First-principles data

Compound & Symmetry & Case & Theory & Remark & Result \\
\hline
θ-Al2O3 & C2/m & complex of magnesium incorporated on the aluminum sublattice and a vacant aluminum site, charge -1, spin 3/2, on the Al site with 4 O at a mean 1.77 Å and the Al site with 6 O at a mean 1.93 Å, about Cs symmetry, nucleus: Al with 6 O at 1.82 to 1.95 Å, 4.78 Å from the atom with the most spin, mean of 2 alike & HSE06 & the ground state is unsure; the isotropic part lacks core polarization & smallest-magnitude principal value of the ²⁷Al hyperfine tensor -11.2 MHz; intermediate-magnitude principal value of the ²⁷Al hyperfine tensor -12.6 MHz; aluminum-27 A-tensor principal value with the largest magnitude -12.7 MHz \\
SiMe4 adsorbed on fluorinated anatase TiO2(101), with 5.2 terminal F and 5.2 bridging F per nm² & - & non-dissociative adsorption, θ = 0.86 nm⁻² & r²SCAN+rVV10 & - & d_min(H_ads···F_surf), nonbonded 2.52 Å \\
bare rutile SnO2(110) & - & ordered monolayer of the carboxylic acid C13H26O2 (R-COOH → RCOO* + H*, R = dodecyl, H* on a surface anion) & r²SCAN+rVV10 on rev-vdW-DF2 geometries & not checked against measurements; sensitive to the slab's thickness; a small difference, which magnifies errors; at one density or more, not every molecule is bonded to the surface; at one density or more, protons moved, so the layer isn't quite the equation's product & differential reaction energy per molecule from 3.11 to 4.66 molecules/nm² (negative = favorable) -1.9 eV \\
S on Si's site with added H near the interface of pseudomorphic Si0.75Ge0.25 on Si(001) & - & 3.4 Å into the Si from interface 1 & HSE06 & one site in one model; this method missed its lab check & A_iso(29Si) of the atom with the highest spin population, q = 0 -65.9 MHz \\